[DFT-HSE06] Si dangling bond with two Si and one O back bonds near the Si(001)/Al2O3 interface, 0.6 Å into the Si from interface 2, the lower (001) face of Si against Al2O3, total charge 0, reaction: Si• + HCl → Si-Cl + H (remark: one path at one site in one model; the released atom ends up bonded, not free; an end point may not be fully relaxed; more than one step, with one saddle converged; not checked against measurements): transition-state energy relative to the isolated neutral dangling bond and gas-phase HCl = 1.05 eV